Simulation summary

orthorhombic PtSn₄ (space group Ccce, No. 68) by Meep, on r2SCAN -> polarization contrast ratio of the wire grid at a wavelength of 193 nm 10.4 dB, TM transmittance of the wire grid at 193 nm 28 %
MgCrSi4O10 (space group P4/ncc) by Meep, on r2SCAN+U with the gap of HSE06 -> polarization contrast ratio of the wire grid at a wavelength of 193 nm 2.0 dB, TM transmittance of the wire grid at 193 nm 84 %